{"compound": "gas-phase ligand exchange Ir(acac)(CO)2 + AlCl3 → IrCl(CO)2 + Al(acac)Cl2", "system": "acac: acetylacetonate", "method": "ωB97M-V//ωB97X-D3(BJ)", "Eckart tunneling coefficient of the highest-lying transition state at 100 °C": 1, "Eckart tunneling coefficient of the highest-lying transition state at 200 °C": 1, "Eckart tunneling coefficient of the highest-lying transition state at 300 °C": 1, "Eckart tunneling coefficient of the highest-lying transition state at 400 °C": 1}
{"compound": "gas-phase HCl oxidative addition at the iridium center of [Ir(acac)(CO)2] affording [IrH(acac)Cl(CO)2]", "system": "acac: acetylacetonate", "method": "ωB97M-V//ωB97X-D3(BJ)", "Eckart tunneling coefficient of the highest-lying transition state at 100 °C": 1.4, "Eckart tunneling coefficient of the highest-lying transition state at 200 °C": 1.2, "Eckart tunneling coefficient of the highest-lying transition state at 300 °C": 1.1, "Eckart tunneling coefficient of the highest-lying transition state at 400 °C": 1.1}
{"compound": "gas-phase reaction Mo(MeCp)(CO)2(NO) + SiH(NH2)3 → MoH(CO)2(NO) + Si(NH2)3(cyclo[C(CH3)CHCHCHCH])", "system": "second reactant: a molecular model of a hydride on nitride; surface modeled: silicon nitride", "method": "ωB97M-V//ωB97X-D3(BJ)", "remark": "another of the model's groups binds in the highest saddle, which may lie too low", "Eckart tunneling coefficient of the highest-lying transition state at 100 °C": 1, "Eckart tunneling coefficient of the highest-lying transition state at 200 °C": 1, "Eckart tunneling coefficient of the highest-lying transition state at 300 °C": 1, "Eckart tunneling coefficient of the highest-lying transition state at 400 °C": 1}
{"compound": "gas-phase ligand exchange between SiH(CH3)3 and SiH2Cl2 to form SiCl(CH3)3 and SiH3Cl", "method": "ωB97M-V//ωB97X-D3(BJ)", "Eckart tunneling coefficient of the highest-lying transition state at 100 °C": 1, "Eckart tunneling coefficient of the highest-lying transition state at 200 °C": 1, "Eckart tunneling coefficient of the highest-lying transition state at 300 °C": 1, "Eckart tunneling coefficient of the highest-lying transition state at 400 °C": 1}
{"compound": "gas-phase ligand exchange MoO2(acac)2 + AlH3 → MoH(O)2(acac) + AlH2(acac)", "system": "acac: acetylacetonate", "method": "ωB97M-V//ωB97X-D3(BJ)", "Eckart tunneling coefficient of the highest-lying transition state at 100 °C": 1, "Eckart tunneling coefficient of the highest-lying transition state at 200 °C": 1, "Eckart tunneling coefficient of the highest-lying transition state at 300 °C": 1, "Eckart tunneling coefficient of the highest-lying transition state at 400 °C": 1}
{"compound": "gas-phase reaction MoO2Br2 + Si(CH3)(OSiH3)3 → MoO(OSi(OSiH3)3)(CH3)Br2", "system": "second reactant: a molecular model of a methyl; surface modeled: a low-k organosilicate", "method": "ωB97M-V//ωB97X-D3(BJ) (ωB97X-V for some structures)", "remark": "another of the model's groups binds in the highest saddle, which may lie too low", "Eckart tunneling coefficient of the highest-lying transition state at 100 °C": 1, "Eckart tunneling coefficient of the highest-lying transition state at 200 °C": 1, "Eckart tunneling coefficient of the highest-lying transition state at 300 °C": 1, "Eckart tunneling coefficient of the highest-lying transition state at 400 °C": 1}
{"compound": "gas-phase oxidative addition Ru(C2H5)Cp(CO) + HCl → RuH(C2H5)CpCl(CO)", "method": "ωB97M-V//ωB97X-D3(BJ)", "Eckart tunneling coefficient of the highest-lying transition state at 100 °C": 1.2, "Eckart tunneling coefficient of the highest-lying transition state at 200 °C": 1.1, "Eckart tunneling coefficient of the highest-lying transition state at 300 °C": 1.1, "Eckart tunneling coefficient of the highest-lying transition state at 400 °C": 1.1}
{"compound": "gas-phase protolysis Ir(Me-amd)(CO)2 + N2H4 → Ir(NH2NH)(CO)2 + HMe-amd", "system": "HMe-amd: N,N'-dimethylacetamidine, Me-amd: N,N'-dimethylacetamidinate", "method": "ωB97M-V//ωB97X-D3(BJ)", "Eckart tunneling coefficient of the highest-lying transition state at 100 °C": 1, "Eckart tunneling coefficient of the highest-lying transition state at 200 °C": 1, "Eckart tunneling coefficient of the highest-lying transition state at 300 °C": 1, "Eckart tunneling coefficient of the highest-lying transition state at 400 °C": 1}